First-principles data

Formula  Symmetry  Case  Theory  Remark  Surface energy [J/m2]
AlFeLa$_{2}$O$_{6}$(100)  I4/m, no. 87  10.8 Å film  HSE  not the ground state  1.09
R-Nb2O5  C2/m  (010) surface, 5.7 Å film  HSE  -  0.68
CdHgTe$_{3}$Zn(11$\bar{2}$0)  P3m1, no. 156  9.0 Å film  r²SCAN+D3(BJ)  doubtful: it includes the strain energy of another functional's geometry  0.31
Mg2IrZn2  C2/c  (001) surface, 9.9 Å film  r²SCAN+D3(BJ)  -  1.58
MoNb$_{2}$(001)  I4/mmm, no. 139  4.9 Å film  GGA-PBEsol  -  2.70
AsIn$_{4}$NP$_{2}$(010)  Cm, no. 8  10.1 Å film  GGA-PBEsol  -  0.56
CMgN$_{2}$(10$\bar{1}$0)  R$\bar{3}$m, no. 166  4.7 Å film  MACE-MPA-0 (machine-learned potential)  -  1.20
Cu$_{2}$GaNi$_{3}$(10$\bar{1}$0)  P$\bar{3}$m1, no. 164  10.3 Å film  r²SCAN  -  2.11
AgSc$_{4}$Zn(110)  P4/mmm, no. 123  9.2 Å film  GGA-PBEsol  -  1.20
chalcopyrite AlAs$_{2}$Ga(110)  I$\bar{4}$2d, no. 122  10.0 Å film  HSE  -  0.76
YLuO3  R-3  (0001) surface, 14.9 Å film  HSE  -  1.50
Co$_{3}$Fe$_{4}$(0001)  R$\bar{3}$m, no. 166  11.3 Å film  r²SCAN+rVV10  doubtful: it includes the strain energy of another functional's geometry  2.95